First-principles data

[r2SCAN] Zr₂Hf₃N₅ [Immm]: D(E) averaged from about 0.2 eV below to about 0.2 eV above EF = 0.292 states/eV per atom
[LDA] Ni₂MgO₄ [I4₁/a] (remark: doubtful): ΔHf = -1.7 eV per atom
[PBEsol] Ga₂In₂As₃Sb [R3m], (112̄0) slab, film 6.4 angstroms in thickness: electron affinity = 4.7 eV
[PET-OMAD-S (machine-learned potential)] In3P2As [Imm2] (remark: without LO-TO splitting): ω_max(Γ) = 324 cm⁻¹